r2SCAN+SOC + Boltzmann transport with a constant mean free path gives BaIr2Si2 (P21/c) (r2SCAN structure, axes b < c < a) (remark: the same calculation in r2SCAN missed its lab check; so anisotropic that a polycrystal's value can lie far from the mean) a Hall carrier density at 295 K from the absolute value of the average Hall coefficient of 1.51 ×10²² cm⁻³ and a μ$_H$/λ at 295 K (mean free path λ in nm) of 1.04 cm2/V·s. PBEsol + Boltzmann transport with a constant mean free path gives TiAs$_2$ (No. 58) (r2SCAN-optimized geometry with lattice parameters c < a < b) (remark: the same calculation in r2SCAN missed its lab check; so anisotropic that a polycrystal's value can lie far from the mean) a Hall carrier density at 295 K from the absolute value of the average Hall coefficient of 0.455 ×10²² cm⁻³ and a μ$_H$/λ at 295 K (mean free path λ in nm) of 2.44 cm2/V·s. PBEsol + Boltzmann transport with a constant mean free path gives MgPd$_2$ (No. 62) (r2SCAN-optimized geometry with lattice parameters b < a < c) (remark: the same calculation in r2SCAN missed its lab check; so anisotropic that a polycrystal's value can lie far from the mean) a Hall carrier density at 295 K from the absolute value of the average Hall coefficient of 1.91 ×10²² cm⁻³ and a μ$_H$/λ at 295 K (mean free path λ in nm) of 1.78 cm2/V·s. r2SCAN+SOC + Boltzmann transport with a constant mean free path predicts that TaRu (P4/mmm) (r2SCAN structure) (remark: the same calculation in r2SCAN missed its lab check; the lattice has imaginary phonons at 295 K in one or more functionals; the mean Hall coefficient's sign depends on the scattering that is assumed) has a Hall carrier density at 295 K from the absolute value of the average Hall coefficient of 9.45 ×10²² cm⁻³ and a μ$_H$/λ at 295 K (mean free path λ in nm) of 1.06 cm2/V·s.